1. orthorhombic SrEuPd₂As₂ (space group No. 44): MACE-MPA-0 (machine-learned potential) lowest zone-center optical phonon frequency (negative if imaginary) 56.10 1/cm